DFT results

crystal & system & method & remark & result \\
\hline
SiMe3Cl adsorbed on bare amorphous HfO2 & coverage 0.84 per nm², reacted: split into SiC3H9 (on O) and Cl (on Hf), 1 Si-Cl bond opened & HSE06-D3//r²SCAN+rVV10 & not checked against measurements; one small patch, and a learned potential made the glass; other products may be lower & reactive chemisorption energy, gas-phase reference (negative = exothermic) -3.19 eV \\
Mo occupying an interfacial Si site in the coherent C54 TiSi$_2$(001)/O-terminated α-quartz SiO$_2$(0001) heterostructure & solute coverage of one atom per 0.59 nm², surface unit cells matched 1:1, relative rotation 0.1°, -2.9% and -3.4% strain on SiO$_2$, a < b < c setting & r²SCAN & this method missed its lab check; an idealized interface, with no sites tried inside the SiO2; may not be fully relaxed; the host has moments that may be an artifact; the conductor would break within itself first; the fracture surfaces are metastable; the bare oxygen-rich face may have a lower form & Rice-Wang ΔW$_{sep}$ per solute, solute retained on the cleaved TiSi$_2$ surface (< 0 embrittling) -0.09 eV; shift in the work of separation per unit interface area due to segregation, for cleavage leaving the solute on TiSi$_2$ -0.02 J/m² \\